compound  space group  method  result
PON (phosphoryl nitride)  No. 24  HSE06  calculated bandgap energy 6.7 eV
AlB4Mo  No. 164  r²SCAN  net magnetic moment μ 0.0 μB per atom
Ca11Te9Cl4  R-3m  r2SCAN+rVV10  E_f -2.1 eV atom⁻¹
AlCu2  No. 139  r²SCAN  volume per atom 12 Å^3/atom